Calculated properties

| compound | case | functional | remark | result |
|---|---|---|---|---|
| hydrolytic cleavage of the indium–oxygen bond of the In₂O₃ model compound In(OH)F(H₂O)-OIn(OH)₂(H₂O) by H₃O⁺ in aqueous acid | 3 further explicit waters, etchant at 1 mol/L, hydrolysis | ωB97M-V/SMD//B3LYP-D4 | this method missed its lab check; includes the metal's uptake of water; the metal may hold too few waters; forms with a further bridge, which can be much lower, were left out | electronic energy of the reactant complex relative to the separated reactants -164.6 kJ/mol; electronic energy of the transition state relative to the separated reactants (In-O breaks) -107.5 kJ/mol; electronic energy of the product complex relative to the separated reactants -122.9 kJ/mol |
| Ge-Si bond oxidation in an aqueous medium with H₂O₂ as the oxidizing agent (SiGe represented by a Ge(SiH₃)(OH)₂-SiH₃ cluster) | 3 further explicit waters, etchant at 1 mol/L, multistep oxidation | ωB97M-V/SMD//B3LYP-D4 | this method missed its lab check | electronic energy of the reactant complex relative to the separated reactants -47.6 kJ/mol; electronic energy of the first transition state relative to the separated reactants (Si-O forms and 2 H transfers) 22.8 kJ/mol; electronic energy of the first intermediate relative to the separated reactants (with the bond whole) 17.2 kJ/mol; electronic energy of the second transition state relative to the separated reactants (Ge-Si breaks) 18.0 kJ/mol; electronic energy of the second intermediate relative to the separated reactants (with the bond broken and nothing in its place) -32.4 kJ/mol; electronic energy of the third transition state relative to the separated reactants (Ge-O forms, O-O breaks and 2 H transfers) 15.2 kJ/mol |
| oxidation of the Ge-Si bond in the SiGe cluster model GeF₃-SiH₃ by aqueous peracetic acid | 3 further explicit waters, etchant at 1 mol/L, multistep oxidation | ωB97M-V/SMD//B3LYP-D4 | this method missed its lab check | electronic energy of the reactant complex relative to the separated reactants -34.4 kJ/mol; electronic energy of the first transition state relative to the separated reactants (Si-O forms, Ge-Si breaks and H transfer) -28.9 kJ/mol; electronic energy of the intermediate relative to the separated reactants (with the bond broken and nothing in its place) -122.1 kJ/mol; electronic energy of the second transition state relative to the separated reactants (2 Ge-O bonds form, O-O breaks and 2 H transfers) -37.8 kJ/mol; electronic energy of the product complex relative to the separated reactants -523.7 kJ/mol |
| Si etch reaction in which HF₂⁻(aq) accompanied by NH₄⁺(aq) cleaves the Si-Si bond of the model cluster Si(SiH₃)(OH)₂-SiH₃ | 3 further explicit waters, etchant at 1 mol/L, its parts already together, associative path | ωB97M-V/SMD//B3LYP-D4 | this method missed its lab check | electronic energy of the reactant complex relative to the separated reactants -45.9 kJ/mol; electronic energy of the first transition state relative to the separated reactants (Si-F forms) -13.6 kJ/mol; electronic energy of the intermediate relative to the separated reactants (adduct) -29.6 kJ/mol; electronic energy of the second transition state relative to the separated reactants (Si-Si breaks and H transfer) -0.1 kJ/mol; electronic energy of the product complex relative to the separated reactants -165.1 kJ/mol |
| the aqueous cleavage of the Ge-H bond of GeH(SiH3)F-H (a cluster model of SiGe) by HF | 3 further explicit waters, etchant at 1 mol/L, associative path | ωB97M-V/SMD//B3LYP-D4 | this method missed its lab check | electronic energy of the reactant complex relative to the separated reactants -26.1 kJ/mol; electronic energy of the first transition state relative to the separated reactants (Ge-F forms and 2 H transfers) -11.0 kJ/mol; electronic energy of the intermediate relative to the separated reactants (adduct) -11.3 kJ/mol; electronic energy of the second transition state relative to the separated reactants (Ge-H breaks and 2 H transfers) 85.3 kJ/mol; electronic energy of the product complex relative to the separated reactants -34.6 kJ/mol |
| Si etch reaction in which OH⁻(aq) accompanied by N(CH₃)₄⁺(aq) cleaves the Si-Si bond of the model cluster SiH₂(SiH₃)-SiH₃ | 3 further explicit waters, etchant at 1 mol/L, its parts already together, associative path | ωB97M-V/SMD//B3LYP-D4 | this method missed its lab check | electronic energy of the reactant complex relative to the separated reactants -22.6 kJ/mol; electronic energy of the first transition state relative to the separated reactants (Si-O forms) -20.8 kJ/mol; electronic energy of the first intermediate relative to the separated reactants (adduct) -35.4 kJ/mol; electronic energy of the second intermediate relative to the separated reactants (with the bond broken and a new group on the center) -24.9 kJ/mol; electronic energy of the third transition state relative to the separated reactants (H transfer) -17.5 kJ/mol; electronic energy of the product complex relative to the separated reactants -122.3 kJ/mol |
| aqueous wet-etch step in which water, with help from HF, breaks the Si-O bond of the low-k OSG model Si(CH₃)₃-OSiH₃ | 3 further explicit waters, etchant at 1 mol/L, direct path with no adduct | ωB97M-V/SMD//B3LYP-D4 | this method missed its lab check | electronic energy of the reactant complex relative to the separated reactants -28.4 kJ/mol; electronic energy of the transition state relative to the separated reactants (Si-O forms, Si-O breaks and 5 H transfers) 47.0 kJ/mol; electronic energy of the product complex relative to the separated reactants -17.0 kJ/mol |
| Si–O bond cleavage in the silicon oxynitride cluster model Si(NHSiH₃)(OSiH₃)(OH)-OSiH₃ by HF in aqueous solution | 3 further explicit waters, etchant at 1 mol/L, associative path | ωB97M-V/SMD//B3LYP-D4 | this method missed its lab check | electronic energy of the reactant complex relative to the separated reactants -26.9 kJ/mol; electronic energy of the first transition state relative to the separated reactants (Si-F forms) -10.9 kJ/mol; electronic energy of the first intermediate relative to the separated reactants (adduct) -33.2 kJ/mol; electronic energy of the second transition state relative to the separated reactants (H transfer) -28.5 kJ/mol; electronic energy of the second intermediate relative to the separated reactants (adduct) -31.6 kJ/mol; electronic energy of the third intermediate relative to the separated reactants (adduct) -31.1 kJ/mol |
| aqueous cleavage of the Si-N bond of Si(OPO(OH)2)(OH)2-NHSiH3 (a cluster model of nitride in phosphoric acid) by HF | 3 further explicit waters, etchant at 1 mol/L, associative path | ωB97M-V/SMD//B3LYP-D4 | this method missed its lab check | electronic energy of the reactant complex relative to the separated reactants -64.4 kJ/mol; electronic energy of the first transition state relative to the separated reactants (Si-F forms) -54.0 kJ/mol; electronic energy of the intermediate relative to the separated reactants (adduct) -111.9 kJ/mol; electronic energy of the second transition state relative to the separated reactants (Si-N breaks) -91.9 kJ/mol; electronic energy of the product complex relative to the separated reactants -143.5 kJ/mol |
| aqueous cleavage of the Si-Si bond of Si(OSiH3)(SiH3)(OH)-SiH3 (a cluster model of silicon with oxygen) by HF2⁻ | 3 further explicit waters, etchant at 1 mol/L, associative path | ωB97M-V/SMD//B3LYP-D4 | this method missed its lab check | electronic energy of the reactant complex relative to the separated reactants -45.5 kJ/mol; electronic energy of the first transition state relative to the separated reactants (Si-F forms and 2 H transfers) -31.5 kJ/mol; electronic energy of the first intermediate relative to the separated reactants (adduct) -36.9 kJ/mol; electronic energy of the second transition state relative to the separated reactants (Si-Si breaks) -18.4 kJ/mol; electronic energy of the second intermediate relative to the separated reactants (with the bond broken and a new group on the center) -21.0 kJ/mol; electronic energy of the third transition state relative to the separated reactants (H transfer) -18.1 kJ/mol |
| Ga(OH)₂(H₂O)-PH₂ + HO₂⁻ reaction in aqueous solution (Ga–P bond oxidation, GaP cluster model) | 3 further explicit waters, etchant at 1 mol/L, multistep oxidation | ωB97M-V/SMD//B3LYP-D4 | this method missed its lab check; includes the metal's uptake of water; the metal may hold too few waters | electronic energy of the reactant complex relative to the separated reactants -120.8 kJ/mol; electronic energy of the first intermediate relative to the separated reactants (with the bond whole and no new group other than water on the metal after the oxidant has split) -361.6 kJ/mol; electronic energy of the second transition state relative to the separated reactants (2 H transfers) -357.9 kJ/mol; electronic energy of the second intermediate relative to the separated reactants (with the bond whole and no new group other than water on the metal after the oxidant has split) -452.4 kJ/mol; electronic energy of the third transition state relative to the separated reactants (Ga-O forms, Ga-P breaks and 2 H transfers) -375.8 kJ/mol; electronic energy of the product complex relative to the separated reactants -464.8 kJ/mol |
| HF₂⁻-mediated Si–O bond scission in the SiO₂ model cluster Si(OH)₃-OSiF₃ in water | 3 further explicit waters, etchant at 1 mol/L, associative path | ωB97M-V/SMD//B3LYP-D4 | this method missed its lab check | electronic energy of the reactant complex relative to the separated reactants -63.9 kJ/mol; electronic energy of the first transition state relative to the separated reactants (Si-F forms) -41.9 kJ/mol; electronic energy of the intermediate relative to the separated reactants (adduct) -70.6 kJ/mol; electronic energy of the second transition state relative to the separated reactants (Si-O breaks and H transfer) -45.7 kJ/mol; electronic energy of the product complex relative to the separated reactants -71.9 kJ/mol |
| Si-N cleavage reaction in the SiN_x wet etch by aqueous HCl (model cluster Si(NH₂)₂(OH)-NHSiH₃) | 3 further explicit waters, etchant at 1 mol/L, its parts already together, associative path | ωB97M-V/SMD//B3LYP-D4 | this method missed its lab check | electronic energy of the reactant complex relative to the separated reactants -95.7 kJ/mol; electronic energy of the first transition state relative to the separated reactants (Si-O forms and 3 H transfers) -38.0 kJ/mol; electronic energy of the first intermediate relative to the separated reactants (adduct) -157.4 kJ/mol; electronic energy of the second transition state relative to the separated reactants (3 H transfers) -62.2 kJ/mol; electronic energy of the second intermediate relative to the separated reactants (adduct) -131.4 kJ/mol; electronic energy of the third transition state relative to the separated reactants (Si-Cl forms) -63.4 kJ/mol |
| the aqueous cleavage of the Zr-O bond of Zr(OH)3-OSi(OH)3 (a cluster model of a silicate of Zr) by HF2⁻ | 3 further explicit waters, etchant at 1 mol/L, a path on which the metal first binds the new group | ωB97M-V/SMD//B3LYP-D4 | this method missed its lab check; includes the metal's uptake of water; the metal may hold too few waters; forms with a further bridge, which can be much lower, were left out | electronic energy of the reactant complex relative to the separated reactants -141.1 kJ/mol; electronic energy of the first transition state relative to the separated reactants (Zr-F forms) -123.8 kJ/mol; electronic energy of the first intermediate relative to the separated reactants (with the bond whole and a new group other than water on the metal) -180.3 kJ/mol; electronic energy of the second transition state relative to the separated reactants (Zr-F forms) -139.5 kJ/mol; electronic energy of the second intermediate relative to the separated reactants (with the bond whole and a new group other than water on the metal) -207.0 kJ/mol; electronic energy of the third transition state relative to the separated reactants (2 H transfers) -149.5 kJ/mol |
| HF₂⁻-mediated Y–O bond scission in the Y₂O₃ model cluster Y(OH)F(H₂O)-OY(OH)₂(H₂O) in water | 3 further explicit waters, etchant at 1 mol/L, a path on which the metal first binds the new group | ωB97M-V/SMD//B3LYP-D4 | this method missed its lab check; includes the metal's uptake of water; the metal may hold too few waters; forms with a further bridge, which can be much lower, were left out | electronic energy of the reactant complex relative to the separated reactants -184.4 kJ/mol; electronic energy of the first transition state relative to the separated reactants (Y-F forms) -172.4 kJ/mol; electronic energy of the first intermediate relative to the separated reactants (with the bond whole and a new group other than water on the metal) -213.6 kJ/mol; electronic energy of the second transition state relative to the separated reactants (Y-F forms) -177.5 kJ/mol; electronic energy of the second intermediate relative to the separated reactants (with the bond whole and a new group other than water on the metal) -230.8 kJ/mol; electronic energy of the product complex relative to the separated reactants -195.5 kJ/mol |
| the aqueous cleavage of the Si-Si bond of SiF-Si under the dimer of a nine-atom cage cut from Si(100) and capped with H (a cluster model of silicon) by water | 3 further explicit waters, in pure water, direct path with no adduct | ωB97M-V/SMD//B3LYP-D4 | this method missed its lab check | electronic energy of the reactant complex relative to the separated reactants -23.0 kJ/mol; electronic energy of the intermediate relative to the separated reactants (with the bond broken and a new group on the center) 31.5 kJ/mol; electronic energy of the second transition state relative to the separated reactants (2 H transfers) 43.2 kJ/mol; electronic energy of the product complex relative to the separated reactants -115.5 kJ/mol |
| aqueous cleavage of the Si-O bond of Si(OH)-O at a corner of the cube Si8O12, whose other corners bear H (a cluster model of SiO2) by H3PO4 | 3 further explicit waters, etchant at 1 mol/L, associative path | ωB97M-V/SMD//B3LYP-D4 | this method missed its lab check | electronic energy of the reactant complex relative to the separated reactants -51.4 kJ/mol; electronic energy of the first transition state relative to the separated reactants (Si-O forms) -11.5 kJ/mol; electronic energy of the intermediate relative to the separated reactants (adduct) -12.3 kJ/mol; electronic energy of the second transition state relative to the separated reactants (Si-O breaks and 2 H transfers) 16.0 kJ/mol; electronic energy of the product complex relative to the separated reactants -37.2 kJ/mol |
| aqueous cleavage of the Ti-N bond of Ti(OOH)(OH)2-NHTi(OH)3 (a cluster model of titanium nitride in peroxide) by F⁻ | 3 further explicit waters, etchant at 1 mol/L, a path on which the metal first binds the new group | ωB97M-V/SMD//B3LYP-D4 | this method missed its lab check; includes the metal's uptake of water; the metal may hold too few waters; forms with a further bridge, which can be much lower, were left out | electronic energy of the reactant complex relative to the separated reactants -91.5 kJ/mol; electronic energy of the first transition state relative to the separated reactants (Ti-F forms) -71.7 kJ/mol; electronic energy of the intermediate relative to the separated reactants (with the bond whole and a new group other than water on the metal) -116.8 kJ/mol; electronic energy of the second transition state relative to the separated reactants (Ti-N breaks) -75.5 kJ/mol; electronic energy of the product complex relative to the separated reactants -146.8 kJ/mol |
| aqueous cleavage of the Si-O bond of Si(OH)2-O in the ring Si(OH)2O(Si(OH)2O)3 (a cluster model of SiO2) by F⁻ | 3 further explicit waters, etchant at 1 mol/L, associative path | ωB97M-V/SMD//B3LYP-D4 | this method missed its lab check | electronic energy of the reactant complex relative to the separated reactants -99.4 kJ/mol; electronic energy of the first transition state relative to the separated reactants (Si-F forms) -73.9 kJ/mol; electronic energy of the intermediate relative to the separated reactants (adduct) -86.7 kJ/mol; electronic energy of the second transition state relative to the separated reactants (Si-O breaks) -53.3 kJ/mol; electronic energy of the product complex relative to the separated reactants -81.9 kJ/mol |
| hydrolysis of the W–O bond in the WO₃ cluster model WO₂(OH)-OWO₂OH by H2O in aqueous solution | 3 further explicit waters, in pure water, hydrolysis | ωB97M-V/SMD//B3LYP-D4 | this method missed its lab check; includes the metal's uptake of water; the metal may hold too few waters; forms with a further bridge, which can be much lower, were left out | electronic energy of the reactant complex relative to the separated reactants -104.1 kJ/mol; electronic energy of the transition state relative to the separated reactants (W-O breaks) -48.4 kJ/mol; electronic energy of the product complex relative to the separated reactants -48.2 kJ/mol |
| Si-O bond breaking (Ga silicate cluster: Si(OH)₃-OGa(OH)₂(H₂O), etchant: HF + H₃O⁺, solvent: water) | 3 further explicit waters, etchant at 1 mol/L, its parts already together, associative path | ωB97M-V/SMD//B3LYP-D4 | this method missed its lab check; includes the metal's uptake of water; the metal may hold too few waters; forms with a further bridge, which can be much lower, were left out | electronic energy of the reactant complex relative to the separated reactants -99.8 kJ/mol; electronic energy of the first transition state relative to the separated reactants (Si-F forms and H transfer) -60.9 kJ/mol; electronic energy of the first intermediate relative to the separated reactants (adduct) -77.1 kJ/mol; electronic energy of the second transition state relative to the separated reactants (2 H transfers) -68.7 kJ/mol; electronic energy of the second intermediate relative to the separated reactants (adduct) -90.5 kJ/mol; electronic energy of the third transition state relative to the separated reactants (2 H transfers) -65.3 kJ/mol |
| SiH(OSiH₃)₂–OSiH₃ + H₃PO₄ reaction in water (Si–O cleavage, cluster model of hydrogen silsesquioxane) | 3 further explicit waters, etchant at 1 mol/L, associative path | ωB97M-V/SMD//B3LYP-D4 | this method missed its lab check | electronic energy of the reactant complex relative to the separated reactants -41.6 kJ/mol; electronic energy of the first transition state relative to the separated reactants (Si-O forms) -4.1 kJ/mol; electronic energy of the intermediate relative to the separated reactants (adduct) -9.1 kJ/mol; electronic energy of the second transition state relative to the separated reactants (Si-O breaks and H transfer) 2.4 kJ/mol; electronic energy of the product complex relative to the separated reactants -36.4 kJ/mol |
| aqueous cleavage of the Si-O bond of Si(OH)2-O in the ring Si(OH)2O(Si(OH)2O)2 (a cluster model of strained SiO2) by water (helped by H3PO4) | 3 further explicit waters, etchant at 1 mol/L, associative path | ωB97M-V/SMD//B3LYP-D4 | this method missed its lab check | electronic energy of the reactant complex relative to the separated reactants -66.8 kJ/mol; electronic energy of the first transition state relative to the separated reactants (Si-O forms) -46.4 kJ/mol; electronic energy of the intermediate relative to the separated reactants (adduct) -49.5 kJ/mol; electronic energy of the second transition state relative to the separated reactants (Si-O breaks and 3 H transfers) -9.4 kJ/mol; electronic energy of the product complex relative to the separated reactants -51.9 kJ/mol |
| the aqueous oxidation of the Ge-Ge bond of GeHF2-GeH3 (a cluster model of germanium) by H2O2 | 3 further explicit waters, etchant at 1 mol/L, multistep oxidation | ωB97M-V/SMD//B3LYP-D4 | this method missed its lab check | electronic energy of the reactant complex relative to the separated reactants -31.0 kJ/mol; electronic energy of the first transition state relative to the separated reactants (Ge-O forms and 2 H transfers) 9.8 kJ/mol; electronic energy of the intermediate relative to the separated reactants (adduct) -8.5 kJ/mol; electronic energy of the second transition state relative to the separated reactants (Ge-O forms, Ge-Ge breaks, O-O breaks and H transfer) 59.4 kJ/mol; electronic energy of the product complex relative to the separated reactants -419.1 kJ/mol |
| the aqueous cleavage of the Si-N bond of Si(NHSiH3)3-NH2 (a cluster model of silicon nitride) by OH⁻ | 3 further explicit waters, etchant at 1 mol/L, associative path | ωB97M-V/SMD//B3LYP-D4 | this method missed its lab check | electronic energy of the reactant complex relative to the separated reactants -36.8 kJ/mol; electronic energy of the first transition state relative to the separated reactants (Si-O forms) -17.3 kJ/mol; electronic energy of the first intermediate relative to the separated reactants (adduct) -55.9 kJ/mol; electronic energy of the second transition state relative to the separated reactants (H transfer) -44.8 kJ/mol; electronic energy of the second intermediate relative to the separated reactants (adduct) -72.3 kJ/mol; electronic energy of the third transition state relative to the separated reactants (Si-N breaks and H transfer) -62.7 kJ/mol |
| hydrolytic cleavage of the silicon–oxygen bond of the SiO₂ model compound Si(OH)₃-OSi(OH)₃ by H₃O⁺ in aqueous acid | 3 further explicit waters, etchant at 1 mol/L, associative path | ωB97M-V/SMD//B3LYP-D4 | this method missed its lab check; probably too high, as the hydronium must stay beside the bond | electronic energy of the reactant complex relative to the separated reactants -54.4 kJ/mol; electronic energy of the first transition state relative to the separated reactants (Si-O forms and H transfer) 16.3 kJ/mol; electronic energy of the intermediate relative to the separated reactants (adduct) 12.1 kJ/mol; electronic energy of the second transition state relative to the separated reactants (Si-O breaks and H transfer) 20.3 kJ/mol; electronic energy of the product complex relative to the separated reactants -37.0 kJ/mol |
| wet-etch step in which HF in water breaks the Ge-H bond of Ge(OH)₃-H | 3 further explicit waters, etchant at 1 mol/L, associative path | ωB97M-V/SMD//B3LYP-D4 | this method missed its lab check | electronic energy of the reactant complex relative to the separated reactants -38.1 kJ/mol; electronic energy of the first transition state relative to the separated reactants (Ge-F forms and 2 H transfers) -14.3 kJ/mol; electronic energy of the intermediate relative to the separated reactants (adduct) -25.0 kJ/mol; electronic energy of the second transition state relative to the separated reactants (Ge-H breaks and H transfer) 66.9 kJ/mol; electronic energy of the product complex relative to the separated reactants -44.9 kJ/mol |
| Si–H bond-breaking reaction of SiGe with HF in aqueous media (cluster model: Si(GeH₃)₂F–H) | 3 further explicit waters, etchant at 1 mol/L, associative path | ωB97M-V/SMD//B3LYP-D4 | this method missed its lab check | electronic energy of the reactant complex relative to the separated reactants -26.1 kJ/mol; electronic energy of the first transition state relative to the separated reactants (Si-F forms and H transfer) -20.6 kJ/mol; electronic energy of the intermediate relative to the separated reactants (adduct) -29.5 kJ/mol; electronic energy of the second transition state relative to the separated reactants (Si-H breaks and H transfer) 22.7 kJ/mol; electronic energy of the product complex relative to the separated reactants -89.4 kJ/mol |
| the aqueous oxidation of the Ga-As bond of GaCl2(H2O)-AsH2 (a cluster model of GaAs) by Br2 | 3 further explicit waters, etchant at 1 mol/L, multistep oxidation | ωB97M-V/SMD//B3LYP-D4 | this method missed its lab check; includes the metal's uptake of water; the metal may hold too few waters | electronic energy of the reactant complex relative to the separated reactants -51.5 kJ/mol; electronic energy of the first transition state relative to the separated reactants (As-Br forms and Br-Br breaks) -46.5 kJ/mol; electronic energy of the first intermediate relative to the separated reactants (with the bond whole and no new group other than water on the metal after the oxidant has split) -186.7 kJ/mol; electronic energy of the second transition state relative to the separated reactants (As-O forms, As-Br breaks and H transfer) -83.1 kJ/mol; electronic energy of the second intermediate relative to the separated reactants (with the bond whole and no new group other than water on the metal after the oxidant has split) -205.3 kJ/mol; electronic energy of the third intermediate relative to the separated reactants (with the bond whole and no new group other than water on the metal after the oxidant has split) -207.5 kJ/mol |
| Si-N bond breaking by aqueous N(CH₃)₄⁺/OH⁻ etchant in the Si nitride model cluster Si(OH)₃-N(SiH₃)₂ | 3 further explicit waters, etchant at 1 mol/L, its parts already together, associative path | ωB97M-V/SMD//B3LYP-D4 | this method missed its lab check | electronic energy of the reactant complex relative to the separated reactants -93.2 kJ/mol; electronic energy of the first transition state relative to the separated reactants (Si-O forms) -46.9 kJ/mol; electronic energy of the intermediate relative to the separated reactants (adduct) -87.1 kJ/mol; electronic energy of the second transition state relative to the separated reactants (Si-N breaks and H transfer) -41.7 kJ/mol; electronic energy of the product complex relative to the separated reactants -112.2 kJ/mol |
| oxidation of the Ge–Ge bond in the germanium cluster model GeH₂(OH)–GeH₃ by HO₂⁻ in aqueous solution | 3 further explicit waters, etchant at 1 mol/L, one-step oxidation | ωB97M-V/SMD//B3LYP-D4 | this method missed its lab check | electronic energy of the reactant complex relative to the separated reactants -40.4 kJ/mol; electronic energy of the transition state relative to the separated reactants (2 Ge-O bonds form, Ge-Ge breaks, O-O breaks and H transfer) 32.5 kJ/mol; electronic energy of the product complex relative to the separated reactants -409.4 kJ/mol |
| aqueous cleavage of the Si-H bond of Si(OSiH3)3-H (a cluster model of silicon's native oxide) by water (helped by NH3) | 3 further explicit waters, etchant at 1 mol/L, associative path | ωB97M-V/SMD//B3LYP-D4 | this method missed its lab check | electronic energy of the reactant complex relative to the separated reactants -28.6 kJ/mol; electronic energy of the first transition state relative to the separated reactants (Si-O forms and H transfer) -7.7 kJ/mol; electronic energy of the intermediate relative to the separated reactants (adduct) -46.7 kJ/mol; electronic energy of the second transition state relative to the separated reactants (Si-H breaks and H transfer) 15.4 kJ/mol; electronic energy of the product complex relative to the separated reactants -109.8 kJ/mol |